First-principles data

ordered Ga0.125Al0.875N (Cm), point defect In_Ga, an ordered alloy, with the pure elements as reservoirs by rev-vdW-DF2 with HSE06 band edges (remark: not checked against measurements) => ΔHf (EF = E_VBM + Eg/2) 1.88 eV, equilibrium charge state for a mid-gap Fermi level 0.00 e